Calculated properties

According to SCAN+rVV10, a (100)-oriented surface of Y₆CSe₃S₂ [C2/m] (thickness t = 9.5 Å) has a work function φ of 3.46 eV.
According to DFT-HSE06, SrAuBi [P-6m2] has a computed band gap E_g of 0.00 eV.
At the r2SCANh level, a W dopant on a Ta site in TaVO₅ [P4/n] (1 in every 4 substituted) (remark: doubtful: the k-mesh, or the interpolation on it, may be too coarse) shows a computed largest energy gap near the Fermi level of 2.322 eV, a total magnetic moment per cell of 0.500 μ_B and a maximum local spin moment of 0.111 μ_B.
According to DFT-HSE06, a (110)-oriented surface of Zr₂FeIn [P4/mmm] (thickness t = 6.7 Å) has a computed band gap E_g of 0.00 eV.